Simulation summary

indium gallium oxide (amorphous, 1 In per 5 Ga), O atom (bonded to 3 Ga at 1.81 to 1.93 Å), defect-free, melt-quenched sample 4 by r²SCAN (remark: such values missed their lab check; a learned potential made the glass) → quadrupole coupling C_Q of ¹⁷O 4.25 MHz, field-gradient asymmetry η 0.62
gallium zinc oxide (amorphous, 2 Ga per 1 Zn), O atom (bonded to 2 Ga and 1 Zn; 2.85 Å from the defect) at interstitial H (charge -1; as H on metal; nearest metals Zn at 1.7 Å, Zn at 1.7 Å, Ga at 2.5 Å, Ga at 3.1 Å and Ga at 3.3 Å) by r²SCAN (remark: such values missed their lab check; a learned potential made the glass; usually not the lowest form at this charge; includes a lasting rearrangement of the glass) → quadrupole coupling C_Q of ¹⁷O 5.73 MHz, field-gradient asymmetry η 0.41
amorphous In-Ga-Zn-O (In:Ga:Zn = 3:1:2), O atom (bonded to 3 In and 1 Ga; 3.10 Å from the defect) at an O vacancy with one H 2.8 Å away (charge -1; as H on metal; the missing O was bonded to 1 In, 1 Ga and 2 Zn; the metals nearest to the vacant site are Ga at 1.5 Å, In at 1.8 Å, Zn at 2.7 Å, Zn at 2.9 Å and Zn at 3.0 Å) by r²SCAN (remark: such values missed their lab check; a learned potential made the glass; it may ionize in a larger cell; metals trap two of the electrons, and in HSE06 such forms are almost never as stable as charge +1) → quadrupole coupling C_Q of ¹⁷O -3.08 MHz, field-gradient asymmetry η 0.07
non-crystalline Ga2O3, O atom (bonded to 3 Ga; 3.09 Å from the defect) at an O vacancy (charge +2; the missing O was bonded to 2 Ga; nearest metals Ga at 2.5 Å, Ga at 2.9 Å, Ga at 3.2 Å, Ga at 3.4 Å and Ga at 3.6 Å) by LAK on r2SCAN geometries (remark: such values missed their lab check; a learned potential made the glass; includes a lasting rearrangement of the glass) → quadrupole coupling C_Q of ¹⁷O 5.44 MHz
indium zinc oxide (amorphous, 1 In per 5 Zn), O atom (bonded to 1 In and 3 Zn at 1.97 to 2.13 Å) (the lower in coupling of 2 such), defect-free, melt-quenched sample 6 by HSE06 on r2SCAN geometries (remark: such values missed their lab check; a learned potential made the glass) → quadrupole coupling C_Q of ¹⁷O 2.22 MHz
amorphous In-Zn oxide (In:Zn = 2:1), O atom (bonded to 3 In; 2.97 Å from the defect) at an O vacancy holding one H (charge -1; as H on metal; the missing O was bonded to 2 In and 2 Zn; nearest metals Zn at 2.1 Å, Zn at 2.2 Å, In at 2.5 Å, In at 2.5 Å and In at 3.2 Å) by LAK on r2SCAN geometries (remark: such values missed their lab check; a learned potential made the glass; the structure isn't a minimum in HSE06; it may ionize in a larger cell; metals trap two of the electrons, and in HSE06 such forms are almost never as stable as charge +1; includes a lasting rearrangement of the glass) → quadrupole coupling C_Q of ¹⁷O 4.93 MHz
amorphous In-Ga oxide (In:Ga = 1:2), O atom (bonded to 1 In and 2 Ga; 2.61 Å from the defect) at interstitial H (charge -1; as H on metal; nearest metals Ga at 1.6 Å, Ga at 2.2 Å, Ga at 2.6 Å, In at 2.8 Å and Ga at 3.1 Å) by HSE06 on r2SCAN geometries (remark: such values missed their lab check; a learned potential made the glass; usually not the lowest form at this charge; the sign means little, as η is near 1) → quadrupole coupling C_Q of ¹⁷O 4.70 MHz
amorphous In-Ga-Zn-O (In:Ga:Zn = 1:2:1), O atom (bonded to 1 In and 2 Ga; 3.23 Å from the defect) at an O vacancy (charge +2; the missing O was bonded to 1 In and 2 Ga; nearest metals Ga at 2.0 Å, In at 2.4 Å, Ga at 3.0 Å, Ga at 3.1 Å and Ga at 3.2 Å) by HSE06 on r2SCAN geometries (remark: such values missed their lab check; a learned potential made the glass) → quadrupole coupling C_Q of ¹⁷O 4.41 MHz
amorphous In-Ga-Zn-O (In:Ga:Zn = 1:1:4), O atom (bonded to 1 In, 1 Ga and 2 Zn; 2.51 Å from the defect) at an O vacancy (charge 0; the missing O was bonded to 2 Ga and 2 Zn; nearest metals Ga at 1.5 Å, Ga at 1.6 Å, Zn at 2.5 Å, Zn at 2.8 Å and Zn at 3.3 Å) by r²SCAN (remark: such values missed their lab check; a learned potential made the glass; includes a lasting rearrangement of the glass; the sign means little, as η is near 1) → quadrupole coupling C_Q of ¹⁷O 1.89 MHz, field-gradient asymmetry η 0.90
indium gallium oxide (amorphous, 2 In per 1 Ga), O atom (bonded to 1 In and 2 Ga; to 2 In and 2 Ga without the defect; 3.51 Å from the defect) at interstitial H (charge -1; as a hydroxyl; nearest metals Ga at 2.5 Å, In at 2.5 Å, In at 2.9 Å, In at 2.9 Å and Ga at 2.9 Å) by LAK on r2SCAN geometries (remark: such values missed their lab check; a learned potential made the glass; metals trap two of the electrons, and in HSE06 such forms are almost never as stable as charge +1; includes a lasting rearrangement of the glass) → quadrupole coupling C_Q of ¹⁷O 4.69 MHz
amorphous In-Ga-Zn-O (In:Ga:Zn = 2:1:2), O atom (bonded to 1 In and 2 Ga at 1.84 to 2.20 Å), defect-free, melt-quenched sample 5 by HSE06 on r2SCAN geometries (remark: such values missed their lab check; a learned potential made the glass) → quadrupole coupling C_Q of ¹⁷O 5.66 MHz
amorphous Ga-Zn oxide (Ga:Zn = 1:2), O atom (bonded to 1 Ga and 2 Zn; 2.90 Å from the defect) at interstitial H (charge +1; as a hydroxyl; nearest metals Zn at 2.2 Å, Ga at 2.5 Å, Zn at 2.5 Å, Zn at 2.9 Å and Ga at 3.0 Å) by LAK on r2SCAN geometries (remark: such values missed their lab check; a learned potential made the glass) → quadrupole coupling C_Q of ¹⁷O 4.14 MHz